DFT results

At the r2SCAN+rVV10 level, the reaction Se-Se + CH3OH → Se-OCH3 + H-Se of one molecule with one Se-Se bond in amorphous-phase GeSe₂ (at one 2.31 Å bond picked for a low product, with the attacked Se bonded to 1 Se and 1 Ge, and the leaving Se to 1 Se and 1 Ge at an angle of 108° to the bond, with the molecule beside it, before it reacts) (remark: a learned potential made the glass) shows a d(Se_attacked–Se_leaving) of 2.32 Å, a r(Se_attacked–O_molecule) of 3.00 Å, a distance between the O of the molecule and the transferred H of 0.97 Å and a separation between the departing selenium and the hydrogen being transferred of 3.09 Å.